{"compound": "monoclinic Mg3ZnAl", "space_group": "C2/m, no. 12", "method": "DFT (r2SCAN)", "electronic density of states at the Fermi level N(E_F) [per eV per atom]": 0.31}
{"compound": "orthorhombic Ag3I2F", "space_group": "Cmcm, no. 63", "method": "r²SCAN+rVV10", "hole effective mass along the a axis [m₀]": 0.86, "b-axis hole effective mass [m₀]": 1.9, "hole effective mass along the c axis [m₀]": 3.4}
{"compound": "tetragonal Mg2NiAg", "space_group": "P4/mmm, no. 123", "method": "DFT (r2SCAN)", "shortest Mg–Ag bond length [Å]": 2.74, "shortest Mg–Ni bond length [Å]": 2.74}
{"compound": "Ca3AuAl3Ge2", "space_group": "P-62m", "method": "DFT (r2SCAN)", "formation energy per atom [eV per atom]": -0.69}
{"compound": "tetragonal ScMg2TiCu4", "space_group": "P4/mmm, no. 123", "method": "DFT (r2SCAN)", "Sc-3d N(E_F) per eV per Sc atom": 1.13, "Ti-3d N(E_F) per eV per Ti atom": 1.97, "Cu-3d N(E_F) per eV per Cu atom": 0.13}
{"compound": "In6Al7", "space_group": "R-3m", "method": "DFT (r2SCAN)", "average Bader charge of In [e]": -0.06, "average Bader charge of Al [e]": 0.05}
{"compound": "orthorhombic Ce2ReC2", "space_group": "Pnma, no. 62", "method": "DFT (r2SCAN)", "formation energy per atom [eV per atom]": -0.39}
{"compound": "triclinic CaMn(HAsO4)2·2H2O", "space_group": "P-1, no. 2", "method": "r²SCAN+U+rVV10", "24 component of the elastic stiffness tensor in Voigt notation [GPa]": 1.4, "25 component of the elastic stiffness tensor in Voigt notation [GPa]": -3.6, "26 component of the elastic stiffness tensor in Voigt notation [GPa]": -12.0, "34 component of the elastic stiffness tensor in Voigt notation [GPa]": -1.6, "35 component of the elastic stiffness tensor in Voigt notation [GPa]": 4.9, "36 component of the elastic stiffness tensor in Voigt notation [GPa]": -5.1}
{"compound": "ZnCoPuO6", "space_group": "P-31c", "method": "r²SCAN+U", "shortest Co–O bond length [Å]": 1.91, "shortest Pu–O bond length [Å]": 2.00, "shortest Zn–O bond length [Å]": 2.11}
{"compound": "monoclinic Ti4VFe", "space_group": "C2/m, no. 12", "method": "DFT (r2SCAN)", "mean atoms-in-molecules (AIM) basin volume for Ti [Å³]": 13.0, "mean atoms-in-molecules (AIM) basin volume for V [Å³]": 18.1, "mean atoms-in-molecules (AIM) basin volume for Fe [Å³]": 21.4}
{"compound": "Sc2CrAuC", "space_group": "P4/mmm", "method": "DFT (r2SCAN)", "average interband dielectric loss factor ε″ over the 800–2500 nm band": 21}
{"compound": "orthorhombic RaAmTa2O7", "space_group": "Immm, no. 71", "method": "DFT (r2SCAN)", "computed band gap with SOC [eV]": 0.00}